Relaxed structures from a DFT study of the aqueous cleavage of the Sc-O bond of Sc(OH)2(H2O)-OSc(OH)2(H2O) (a cluster model of Sc2O3) by acid hydrolysis with H3O⁺; 3 further explicit waters, hydrolysis

They can include metastable forms and fragments. Learned potentials proposed many of the starting structures.

The products' complex (17 H, 11 O and 2 Sc atoms, charge +1, singlet), relaxed in B3LYP-D4 in a continuum of water:
30
pbc="F F F"
O -3.706 -1.232 1.309
Sc -2.096 -1.589 -0.214
O -2.364 0.303 -0.828
O -0.576 -1.853 -1.722
O -0.715 -1.768 1.244
Sc 1.6 1.228 -0.486
O 1.477 -0.53 0.82
O 3.737 0.565 -0.497
O 2.187 2.863 -1.38
O 0.998 0.099 -2.036
O -3.129 -3.153 -0.804
O -0.44 1.795 -0.083
O 2.033 2.23 1.51
H -3.613 -0.482 1.919
H 4.439 1.234 -0.532
H -0.063 -2.675 -1.746
H 1.949 3.195 1.571
H 0.599 -1.026 1.027
H 4.048 -0.123 0.113
H -4.013 -1.978 1.85
H 2.991 3.393 -1.302
H -3.213 0.751 -0.942
H 0.088 -1.07 -1.876
H 0.935 0.468 -2.928
H -0.664 2.187 0.774
H -3.971 -3.478 -0.458
H -0.966 -1.807 2.178
H -1.245 1.225 -0.383
H 2.061 -0.647 1.583
H 1.633 1.875 2.32

The reactants' complex (17 H, 11 O and 2 Sc atoms, charge +1, singlet), relaxed in B3LYP-D4 in a continuum of water:
30
pbc="F F F"
O 0.65 0.56 -2.151
Sc 0.699 1.737 -0.27
O 2.053 3.015 -1.559
O 2.235 0.596 0.384
O -0.746 0.439 0.513
Sc -0.862 -1.643 0.442
O -0.554 -3.878 0.572
O -2.817 -1.904 0.461
O -0.991 -1.738 2.724
O -0.482 -1.642 -1.547
O 0.666 3.18 1.06
O 1.296 -1.716 0.947
O -0.997 2.85 -1.347
H 0.261 0.94 -2.953
H 1.924 3.977 -1.551
H 2.873 0.937 1.025
H -1.611 3.36 -0.796
H -1.237 -4.456 0.197
H -3.363 -2.094 1.235
H -1.835 -1.481 3.129
H -0.303 -1.295 3.245
H 2.185 2.773 -2.49
H 0.195 -0.35 -1.994
H -0.135 -2.423 -2.001
H 1.576 -2.004 1.828
H 0.393 4.103 0.986
H -1.56 0.874 0.807
H 1.744 -0.807 0.772
H 0.297 -4.252 0.291
H -1.554 2.343 -1.959
